DFT results

PET-OMat-S (machine-learned potential) predicts that ZrPd2 (Fddd) has a lowest q = 0 optical phonon frequency ν_opt (minus sign if imaginary) of 37.41 cm-1.
DFT-PBEsol gives Ca2PdAu (Fm-3m) (+1% biaxial strain in the (110) plane) a lowest q = 0 optical phonon frequency ν_opt (minus sign if imaginary) of 49.59 cm-1.
DFT-r2SCAN predicts that Ag2MnPbTe4 (I-42m) has a lowest q = 0 optical phonon frequency ν_opt (minus sign if imaginary) of 32.43 cm-1.
DFT-PBEsol gives YNi4Ge (Cmmm) a lowest q = 0 optical phonon frequency ν_opt (minus sign if imaginary) of 108.3 cm-1.
DFT-r2SCAN gives MgZnCuInS4 (I-4) a lowest q = 0 optical phonon frequency ν_opt (minus sign if imaginary) of 84.98 cm-1, a direction-averaged optical dielectric constant of 5.954 and a long-wavelength refractive index n∞ averaged over polarisation directions of 2.440.
PET-OMat-S (machine-learned potential) predicts that MnFe3Ni2Ge2 (Fmmm) has a lowest q = 0 optical phonon frequency ν_opt (minus sign if imaginary) of 101.9 cm-1.
PET-OMAD-S (machine-learned potential) predicts that WMoPd4 (P4/mmm) has a lowest q = 0 optical phonon frequency ν_opt (minus sign if imaginary) of 65.57 cm-1.
HSE06+D3 gives LaFClI (R3m) (-1.5% biaxial strain in the (0001) plane) a lowest q = 0 optical phonon frequency ν_opt (minus sign if imaginary) of 79.97 cm-1.
PET-OMAD-S (machine-learned potential) predicts that PbSe2 (lead diselenide) (I4/mcm) has a lowest q = 0 optical phonon frequency ν_opt (minus sign if imaginary) of -52.89 cm-1.
DFT-HSE06 predicts that ZnAg3 (Pm-3m) has a lowest q = 0 optical phonon frequency ν_opt (minus sign if imaginary) of 98.06 cm-1.
DFT-PBEsol gives TaNb2Co2Mo (Cmmm) a lowest q = 0 optical phonon frequency ν_opt (minus sign if imaginary) of 66.38 cm-1.
MACE-MPA-0 (machine-learned potential) predicts that ScZrIr2 (Cmmm) (remark: doubtful: it relaxed to a cell whose proportions differ from the given one's by over 8%) has a lowest q = 0 optical phonon frequency ν_opt (minus sign if imaginary) of 58.45 cm-1.